First-principles data

amorphous InGaO_x (In/Ga = 3/1), In atom (bonded to 6 O; to 7 O without the defect; 2.59 Å from the defect) at an O vacancy (charge +2; the missing O was bonded to 2 In and 2 Ga; nearest metals Ga at 2.0 Å, Ga at 2.1 Å, In at 2.6 Å, In at 2.7 Å and In at 3.6 Å) by LAK on r2SCAN geometries (remark: such values missed their lab check, which had only other elements; a learned potential made the glass) => C_Q(¹¹⁵In) 204 MHz
rutile (TiO₂), substitutional ruthenium on the titanium site, net charge +2, spin quantum number 1, approx. C2 local symmetry by DD-PBE0 on HSE06 geometries => combined contribution of all oxygen atoms to the net spin magnetisation 0.65 electrons, combined contribution of all ruthenium atoms to the net spin magnetisation 1.30 electrons, combined contribution of all titanium atoms to the net spin magnetisation 0.05 electrons